Simulation summary

* RhCo4Ni in P3m1, at 2 GPa: PBEsol lattice constant a 2.510 Å, unit cell dimension c 12.09 Å, density 10.01 g/cm³, mean NN distance 2.442 Å, d_min(Rh–first shell) 2.510 Å, largest Rh–ligand distance in the first coordination shell 2.586 Å
* ordered AlAs0.5Sb0.5 in R3m, under biaxial strain of +1.6% in the (0001) plane: PBE lattice constant a 4.298 Å, unit cell dimension c 20.61 Å, density 3.787 g/cm³, mean NN distance 2.557 Å, d_min(Al–first shell) 2.490 Å, largest Al–ligand distance in the first coordination shell 2.692 Å
* ordered AlSeCl0.5Br0.5 in Pmm2, under biaxial strain of -2.4% in the (001) plane: PBE+D3(BJ) lattice constant a 3.445 Å, b 5.048 Å, unit cell dimension c 7.560 Å, density 4.133 g/cm³, mean NN distance 2.449 Å, d_min(Al–first shell) 2.361 Å
* Ta2NbW3 in Cmmm, -2% biaxial strain in the (001) plane: r2SCAN lattice constant a 3.161 Å, b 4.506 Å, unit cell dimension c 13.95 Å, density 16.82 g/cm³, mean NN distance 2.752 Å, d_min(Ta–first shell) 2.752 Å